DFT results

With r²SCAN, we obtain for a K dopant on an In site (KIn) in tetragonal ordered In0.5Al0.5P (space group No. 115) (remark: this charge state isn't settled) a Q_Bader(K), q = +2 of 0.78 e and a Q_Bader(K), q = 0 of 0.74 e.